First-principles data

When Hf5PbSnB8 (P3m1) is calculated with DFT-r2SCAN, the bulk modulus K is 139 GPa.
We ran DFT-r2SCAN on NaSr4Ca10B5N15 (P4/m, no. 83) and found that its bulk modulus K is 79 GPa.
When SiB39P40 (P-4, no. 81) is calculated with r2SCAN+rVV10, the bulk modulus K is 170 GPa.
We ran r2SCAN+rVV10 on La3OsSbSiO2Br (P4/nmm) and found that its bulk modulus K is 76 GPa.
When Zr3SnC (Pm-3m, no. 221) is calculated with DFT-r2SCAN, the bulk modulus K is 140 GPa.
We ran DFT-r2SCAN on Tc3Si (P42/n) and found that its bulk modulus K is 281 GPa.
When SbSI (P-3m1, no. 164) is calculated with r2SCAN+D4, the bulk modulus K is 23 GPa.
We ran DFT-r2SCAN on ScZrCo2Si2 (Pmn2_1, no. 31) and found that its bulk modulus K is 149 GPa.
When KNa2Ba2H5Br2 (I4/mmm, no. 139) is calculated with DFT-r2SCAN, the bulk modulus K is 24 GPa.
When low-BaSi2O5 is calculated with DFT-r2SCAN, the bulk modulus K is 58 GPa.
We ran DFT-r2SCAN on Mg4As2Se (Fd-3m, no. 227) and found that its bulk modulus K is 50 GPa.
We ran r2SCAN+rVV10 on Pb2Bi2Cu2O4TeSe (P4mm, no. 99) and found that its bulk modulus K is 52 GPa.
We ran DFT-r2SCAN on Ba4Ni2Ir3In (P2/m) and found that its bulk modulus K is 28 GPa.
When NaLiSc2Te4 (R-3m, no. 166) is calculated with r2SCAN+rVV10, the bulk modulus K is 38 GPa.
When Ca15OsO16 (P4/mmm) is calculated with DFT-r2SCAN, the bulk modulus K is 124 GPa.
When TiPd6Ge (Fm-3m, no. 225) is calculated with DFT-r2SCAN, the bulk modulus K is 188 GPa.